Crystal, System, Method, Remark, Result
amorphous In-Ga-Zn-O (In:Ga:Zn = 3:2:1), "Zn atom (bonded to 5 O; 3.52 Å from the defect) at an O vacancy holding one H (charge -1; as H on metal; the missing O was bonded to 2 In and 2 Ga; nearest metals Ga at 2.0 Å, In at 2.1 Å, In at 2.2 Å, Ga at 2.2 Å and In at 3.5 Å)", HSE06 on r2SCAN geometries, "such values missed their lab check; a learned potential made the glass; metals trap two of the electrons, and in HSE06 such forms are almost never as stable as charge +1", quadrupole coupling C_Q of ⁶⁷Zn -12.9 MHz
amorphous In-Ga-Zn-O (In:Ga:Zn = 4:2:3), "Zn atom (bonded to 4 O; to 5 O without the defect; 3.29 Å from the defect) at interstitial H (charge -1; as H on metal; nearest metals Zn at 1.7 Å, In at 2.0 Å, Zn at 2.4 Å, Ga at 3.2 Å and In at 3.2 Å)", LAK on r2SCAN geometries, such values missed their lab check; a learned potential made the glass; usually not the lowest form at this charge, quadrupole coupling C_Q of ⁶⁷Zn -15.3 MHz
amorphous-phase InGaZnO₄, "Zn atom (bonded to 3 O and 1 H; to 4 O without the defect; 1.86 Å from the defect) at an O vacancy holding one H (charge +1; as H on metal; the missing O was bonded to 1 In, 1 Ga and 1 Zn; nearest metals Ga at 2.0 Å, Zn at 2.0 Å, In at 2.5 Å, Zn at 3.2 Å and In at 3.4 Å)", HSE06 on r2SCAN geometries, such values missed their lab check; a learned potential made the glass, quadrupole coupling C_Q of ⁶⁷Zn -26.1 MHz
amorphous In-Ga-Zn-O (In:Ga:Zn = 1:2:1), "Zn atom (bonded to 5 O at 1.90 to 2.49 Å), sample 1, generated by quenching, no defect introduced", LAK on r2SCAN geometries, such values missed their lab check; a learned potential made the glass, quadrupole coupling C_Q of ⁶⁷Zn -28.4 MHz
amorphous In-Ga-Zn-O (In:Ga:Zn = 5:1:6), "Zn atom (neighbours O at 1.88, 1.94 and 2.11 Å; H at 1.62 Å; nearest metal Zn at 2.72 Å; 1.62 Å from the defect) at interstitial H (charge -1; as H on metal; nearest metals Zn at 1.6 Å, In at 2.0 Å, Zn at 3.0 Å, Ga at 3.1 Å and Zn at 3.2 Å)", LAK on r2SCAN geometries, such values missed their lab check; a learned potential made the glass; usually not the lowest form at this charge, quadrupole coupling C_Q of ⁶⁷Zn 29.7 MHz; field-gradient asymmetry η 0.53
amorphous In-Ga-Zn oxide (In:Ga:Zn = 3:1:2), "Zn atom (bonded to 4 O at 1.96 to 2.08 Å), defect-free, quenched sample 3", r2SCAN with semicore states, such values missed their lab check; a learned potential made the glass, quadrupole coupling C_Q of ⁶⁷Zn 16.6 MHz
amorphous In-Ga-Zn-O (In:Ga:Zn = 1:3:6), "Zn atom (bonded to 4 O at 1.88 to 2.03 Å), sample 3, generated by quenching, no defect introduced", LAK on r2SCAN geometries, such values missed their lab check; a learned potential made the glass, quadrupole coupling C_Q of ⁶⁷Zn 24.7 MHz
a-In-Zn-O (cation ratio In:Zn = 1:3), "Zn atom (bonded to 4 O at 1.91 to 2.04 Å), sample 4, generated by quenching, no defect introduced", r²SCAN, such values missed their lab check; a learned potential made the glass, quadrupole coupling C_Q of ⁶⁷Zn -15.2 MHz; field-gradient asymmetry η 0.70
a-In-Zn-O (cation ratio In:Zn = 1:2), "Zn atom (bonded to 4 O; 3.87 Å from the defect) at an O vacancy holding one H (charge -1; as H on metal; the missing O was bonded to 4 In; nearest metals In at 1.9 Å, In at 2.2 Å, In at 2.3 Å, In at 2.7 Å and Zn at 2.9 Å)", r²SCAN, "such values missed their lab check; a learned potential made the glass; it may ionize in a larger cell; metals trap two of the electrons, and in HSE06 such forms are almost never as stable as charge +1", quadrupole coupling C_Q of ⁶⁷Zn -16.9 MHz; field-gradient asymmetry η 0.34
amorphous In-Ga-Zn-O (In:Ga:Zn = 1:1:2), "Zn atom (bonded to 4 O at 1.88 to 2.07 Å), sample 2, generated by quenching, no defect introduced", HSE06 on r2SCAN geometries, such values missed their lab check; a learned potential made the glass, quadrupole coupling C_Q of ⁶⁷Zn 23.7 MHz
a-In-Zn-O (cation ratio In:Zn = 1:5), "Zn atom (bonded to 4 O; 2.60 Å from the defect) at an O vacancy (charge +2; the missing O was bonded to 4 Zn; nearest metals Zn at 1.9 Å, Zn at 2.3 Å, Zn at 2.3 Å, Zn at 2.6 Å and Zn at 3.1 Å)", LAK on r2SCAN geometries, such values missed their lab check; a learned potential made the glass, quadrupole coupling C_Q of ⁶⁷Zn -19.5 MHz
amorphous In-Ga-Zn-O (In:Ga:Zn = 1:3:2), "Zn atom (bonded to 5 O; 3.61 Å from the defect) at an O vacancy holding two H (charge 0; as two H on metals; the missing O was bonded to 2 In, 1 Ga and 1 Zn; nearest metals In at 1.6 Å, Ga at 1.8 Å, Zn at 2.7 Å, In at 3.3 Å and Ga at 3.8 Å)", HSE06 on r2SCAN geometries, such values missed their lab check; a learned potential made the glass; the structure isn't a minimum in HSE06; includes a lasting rearrangement of the glass, quadrupole coupling C_Q of ⁶⁷Zn 10.2 MHz
amorphous In-Ga-Zn oxide (In:Ga:Zn = 2:2:1), "Zn atom (bonded to 4 O at 1.88 to 2.12 Å), defect-free, quenched sample 2", r2SCAN with semicore states, "such values missed their lab check; a learned potential made the glass; the sign means little, as η is near 1", quadrupole coupling C_Q of ⁶⁷Zn -23.9 MHz
a-Ga-Zn-O (cation ratio Ga:Zn = 1:2), "Zn atom (bonded to 4 O; 2.49 Å from the defect) at interstitial H (charge +1; as a hydroxyl; nearest metals Zn at 2.5 Å, Zn at 2.5 Å, Zn at 2.7 Å, Zn at 2.9 Å and Zn at 3.2 Å)", HSE06 on r2SCAN geometries, such values missed their lab check; a learned potential made the glass; includes a lasting rearrangement of the glass, quadrupole coupling C_Q of ⁶⁷Zn -32.2 MHz
amorphous In-Ga-Zn oxide (In:Ga:Zn = 2:1:1), "Zn atom (bonded to 4 O; 2.76 Å from the defect) at an O vacancy (charge 0; the missing O was bonded to 1 Ga and 2 Zn; nearest metals Ga at 1.6 Å, Zn at 1.6 Å, Zn at 2.8 Å, Zn at 3.0 Å and Zn at 3.3 Å)", LAK on r2SCAN geometries, such values missed their lab check; a learned potential made the glass, quadrupole coupling C_Q of ⁶⁷Zn 20.3 MHz
a-Ga-Zn-O (cation ratio Ga:Zn = 1:1), "Zn atom (bonded to 4 O; 3.78 Å from the defect) at an O vacancy holding one H (charge -1; as H on metal; the missing O was bonded to 2 Ga and 2 Zn; nearest metals Ga at 1.3 Å, Zn at 1.8 Å, Zn at 2.1 Å, Zn at 3.2 Å and Zn at 3.4 Å)", LAK on r2SCAN geometries, "such values missed their lab check; a learned potential made the glass; metals trap two of the electrons, and in HSE06 such forms are almost never as stable as charge +1", quadrupole coupling C_Q of ⁶⁷Zn 17.2 MHz
amorphous In-Ga-Zn-O (In:Ga:Zn = 1:1:4), "Zn atom (bonded to 4 O; 3.52 Å from the defect) at interstitial H (charge -1; as a hydroxyl; nearest metals Zn at 2.4 Å, Zn at 2.6 Å, Zn at 2.6 Å, Ga at 2.7 Å and In at 2.7 Å)", r²SCAN, "such values missed their lab check; a learned potential made the glass; the structure isn't a minimum in HSE06; it may ionize in a larger cell; metals trap two of the electrons, and in HSE06 such forms are almost never as stable as charge +1", quadrupole coupling C_Q of ⁶⁷Zn 13.1 MHz; field-gradient asymmetry η 0.80
amorphous In-Ga-Zn-O (In:Ga:Zn = 2:1:3), "Zn atom (bonded to 3 O; to 4 O without the defect; 1.61 Å from the defect) at an O vacancy (charge 0; the missing O was bonded to 2 In and 2 Zn; nearest metals Zn at 1.6 Å, In at 1.7 Å, In at 2.4 Å, Zn at 2.4 Å and Zn at 3.7 Å)", r²SCAN, such values missed their lab check; a learned potential made the glass, quadrupole coupling C_Q of ⁶⁷Zn -12.5 MHz; field-gradient asymmetry η 0.70
amorphous In-Ga-Zn-O (In:Ga:Zn = 3:1:1), "Zn atom (bonded to 4 O at 1.93 to 2.01 Å), sample 2, generated by quenching, no defect introduced", LAK on r2SCAN geometries, such values missed their lab check; a learned potential made the glass, quadrupole coupling C_Q of ⁶⁷Zn 22.2 MHz
amorphous In-Ga-Zn-O (In:Ga:Zn = 4:1:1), "Zn atom (bonded to 4 O; 2.96 Å from the defect) at an O vacancy holding one H (charge +1; as H on metal; the missing O was bonded to 3 In and 1 Zn; nearest metals In at 2.0 Å, In at 2.2 Å, Zn at 2.3 Å, In at 2.4 Å and Zn at 3.2 Å)", LAK on r2SCAN geometries, such values missed their lab check; a learned potential made the glass, quadrupole coupling C_Q of ⁶⁷Zn -15.2 MHz
amorphous In-Ga-Zn oxide (In:Ga:Zn = 2:1:2), "Zn atom (bonded to 4 O; 3.62 Å from the defect) at an O vacancy holding two H (charge 0; as two H on metals; the missing O was bonded to 3 In and 1 Ga; nearest metals Ga at 1.9 Å, In at 2.3 Å, In at 2.6 Å, In at 2.6 Å and Ga at 3.3 Å)", LAK on r2SCAN geometries, such values missed their lab check; a learned potential made the glass, quadrupole coupling C_Q of ⁶⁷Zn -27.4 MHz
a-Ga-Zn-O (cation ratio Ga:Zn = 2:1), "Zn atom (bonded to 4 O; to 3 O without the defect; 3.26 Å from the defect) at an O vacancy (charge 0; the missing O was bonded to 1 Ga and 2 Zn; nearest metals Zn at 1.3 Å, Ga at 1.8 Å, Zn at 2.8 Å, Ga at 3.0 Å and Zn at 3.1 Å)", r²SCAN, such values missed their lab check; a learned potential made the glass; includes a lasting rearrangement of the glass, quadrupole coupling C_Q of ⁶⁷Zn 18.8 MHz; field-gradient asymmetry η 0.51
amorphous In-Ga-Zn-O (In:Ga:Zn = 1:4:1), "Zn atom (bonded to 4 O at 1.91 to 2.04 Å), sample 2, generated by quenching, no defect introduced", HSE06 on r2SCAN geometries, such values missed their lab check; a learned potential made the glass, quadrupole coupling C_Q of ⁶⁷Zn 25.6 MHz
a-In-Zn-O (cation ratio In:Zn = 2:1), "Zn atom (bonded to 5 O; 3.28 Å from the defect) at an O vacancy (charge 0; the missing O was bonded to 2 In and 2 Zn; nearest metals In at 1.7 Å, Zn at 2.2 Å, In at 2.4 Å, Zn at 2.6 Å and Zn at 3.3 Å)", LAK on r2SCAN geometries, such values missed their lab check; a learned potential made the glass, quadrupole coupling C_Q of ⁶⁷Zn 18.4 MHz